- tantalum carbide in No. 225, germanium impurity atoms dissolved, Δμ_i ≤ 0 and vacancy E_f ≥ 0 as the only bounds on the rich limits, no limits from other compounds: r²SCAN (remark: not checked against measurements) equilibrium E_a for interstitial diffusion from the ground-state site, Ta-rich 8.72 eV, equilibrium E_a for interstitial diffusion from the ground-state site, C-rich 9.35 eV
- pentatitanium trisilicide in No. 193, tin impurity atoms dissolved, Δμ_i ≤ 0 and vacancy E_f ≥ 0 as the only bounds on the rich limits, no limits from other compounds: r²SCAN (remark: not checked against measurements; this route is in doubt) equilibrium E_a for interstitial diffusion from the ground-state site, Ti-rich 4.72 eV, equilibrium E_a for interstitial diffusion from the ground-state site, Si-rich 3.09 eV
- Nb2N in P-31m, dissolved W, rich limits set by the pure elements or spontaneous vacancies, ignoring other compounds: r²SCAN (remark: not checked against measurements; a lower, disordered structure isn't counted; this route is in doubt) equilibrium E_a for interstitial diffusion from the ground-state site, Nb-rich 7.47 eV, equilibrium E_a for interstitial diffusion from the ground-state site, N-rich 9.05 eV
- TaN in P-6m2, dissolved Co, rich limits set by the pure elements or spontaneous vacancies, ignoring other compounds: r²SCAN (remark: not checked against measurements) equilibrium E_a for interstitial diffusion from the ground-state site, Ta-rich 7.62 eV, equilibrium E_a for interstitial diffusion from the ground-state site, N-rich 10.28 eV
- zirconium nitride in No. 225, silver impurity atoms dissolved, Δμ_i ≤ 0 and vacancy E_f ≥ 0 as the only bounds on the rich limits, no limits from other compounds: r²SCAN (remark: not checked against measurements) equilibrium E_a for interstitial diffusion from the ground-state site, Zr-rich 7.31 eV, equilibrium E_a for interstitial diffusion from the ground-state site, N-rich 9.52 eV
- titanium disilicide in No. 70, tantalum impurity atoms dissolved, Δμ_i ≤ 0 and vacancy E_f ≥ 0 as the only bounds on the rich limits, no limits from other compounds: PBEsol on r²SCAN geometries (remark: not checked against measurements; a lower, disordered structure isn't counted; this route is in doubt) equilibrium E_a for interstitial diffusion from the ground-state site, Ti-rich 4.38 eV, equilibrium E_a for interstitial diffusion from the ground-state site, Si-rich 6.39 eV
- dititanium nitride in No. 136, tungsten impurity atoms dissolved, Δμ_i ≤ 0 and vacancy E_f ≥ 0 as the only bounds on the rich limits, no limits from other compounds: RPBE on r²SCAN geometries (remark: not checked against measurements) equilibrium E_a for interstitial diffusion from the ground-state site, Ti-rich 5.44 eV, equilibrium E_a for interstitial diffusion from the ground-state site, N-rich 7.21 eV
- HfC in Fm-3m, dissolved Cu, rich limits set by the pure elements or spontaneous vacancies, ignoring other compounds: PBEsol on r²SCAN geometries (remark: not checked against measurements) equilibrium E_a for interstitial diffusion from the ground-state site, Hf-rich 4.93 eV, equilibrium E_a for interstitial diffusion from the ground-state site, C-rich 3.72 eV
- molybdenum disilicide in No. 139, sodium impurity atoms dissolved, Δμ_i ≤ 0 and vacancy E_f ≥ 0 as the only bounds on the rich limits, no limits from other compounds: r²SCAN (remark: not checked against measurements; may not be converged with the cell's size; this route is in doubt) equilibrium E_a for interstitial diffusion from the ground-state site, Mo-rich 6.81 eV, equilibrium E_a for interstitial diffusion from the ground-state site, Si-rich 6.11 eV
- tungsten disilicide in No. 139, gold impurity atoms dissolved, Δμ_i ≤ 0 and vacancy E_f ≥ 0 as the only bounds on the rich limits, no limits from other compounds: optB86b-vdW on r²SCAN geometries (remark: not checked against measurements; may not be converged with the cell's size; this route is in doubt) equilibrium E_a for interstitial diffusion from the ground-state site, W-rich 5.65 eV, equilibrium E_a for interstitial diffusion from the ground-state site, Si-rich 5.19 eV
- hafnium nitride in No. 225, molybdenum impurity atoms dissolved, Δμ_i ≤ 0 and vacancy E_f ≥ 0 as the only bounds on the rich limits, no limits from other compounds: r²SCAN (remark: not checked against measurements) equilibrium E_a for interstitial diffusion from the ground-state site, Hf-rich 9.77 eV, equilibrium E_a for interstitial diffusion from the ground-state site, N-rich 10.66 eV
- divanadium nitride in No. 162, cobalt impurity atoms dissolved, Δμ_i ≤ 0 and vacancy E_f ≥ 0 as the only bounds on the rich limits, no limits from other compounds: RPBE on r²SCAN geometries (remark: not checked against measurements) equilibrium E_a for interstitial diffusion from the ground-state site, V-rich 3.12 eV, equilibrium E_a for interstitial diffusion from the ground-state site, N-rich 4.39 eV